When tetragonal BaPbTiNbO6 (space group I4/mmm) is calculated with r2SCAN, the density is 7.381 g/cm³, the mean distance to the nearest neighbour is 2.160 Å, the lattice constant a is 5.697 Å, the lattice constant c is 16.12 Å, the mean distance from Pb to its 12 nearest neighbours is 2.856 Å and the mean distance from Ba to its 12 nearest neighbours is 2.847 Å. We ran r2SCAN on V substituting for Nb (site 2 of 2) in Nb3SnS6 (space group P6322) (1 in 12) and found that its density of states within about 0.4 eV of the Fermi level is 0.336 states/eV per atom. We ran LDA on the (110) surface of Co2AlSi (space group P4/mmm) (11.4 Å film) and found that its density of states within about 0.2 eV of the Fermi level is 0.595 states/eV per atom. When the neutral point defect V(Ge) (site 3 of 4) in tetragonal Ge3Si2 (space group I-4m2) (supercell of 30 atoms) is calculated with HSE06, the calculated widest gap near the Fermi level is 0.221 eV and the calculated gap between filled and empty levels is 0.000 eV. When Si0.4Ge0.6 (alloy, amorphous) is measured, the optical gap is 1.41 eV (film, hydrogenated alloy). We ran HSE06 on orthorhombic Rb2PdF3Br(110) (space group Amm2) (slab thickness = 3.6 Å) (remark: doubtful: the cells may differ in a second way, such as a distortion that only some of them made, so their differences needn't come from the stated change) and found that its calculated smallest direct gap is 4.097 eV. We ran N12 on KNOF2 (space group Pnma) and found that its calculated band gap is 3.37 eV. When orthorhombic LaCoO3(001) (space group Pnma) (slab thickness = 8.1 Å) is calculated with HSE06, the ionization potential is 6.66 eV. We ran r2SCAN on the point defect Zn(Ag) in monoclinic AuAgC4N4 (space group P2/c) (1 out of 4) and found that its lattice constant a is 5.897 Å, its lattice constant b is 5.345 Å, its lattice constant c is 12.94 Å, its mean distance from the doped site to its 4 nearest neighbours is 1.955 Å and its change in volume per atom is -1.834 %.